DFT results

[PBEsol on HSE06 geometries] 4H-silicon carbide, beryllium-for-silicon substitution neighboring a germanium-for-silicon substitution, 4H polytype, charge -1, spin 1/2, on the hexagonal site of Si and the hexagonal site of Si, about C1 symmetry, nucleus: C with 4 Si at 1.89 to 1.90 Å, 2.96 Å from the atom with the most spin: carbon-13 contact hyperfine coupling = 8.02 MHz, anisotropic ¹³C HFC A_aniso (A∥ = A_iso + 2A_aniso) = 7.86 MHz, Voronoi spin population of the atom = 0.070 electrons
[PBEsol on HSE06 geometries] cubic diamond (carbon), platinum on a lattice site, charge +1, spin 1/2, about C3v symmetry, nucleus: C with 4 C at 1.49 to 1.56 Å, 4.35 Å from the atom with the most spin, mean of 3 alike: carbon-13 contact hyperfine coupling = 8.25 MHz, anisotropic ¹³C HFC A_aniso (A∥ = A_iso + 2A_aniso) = 1.78 MHz, Voronoi spin population of the atom = 0.019 electrons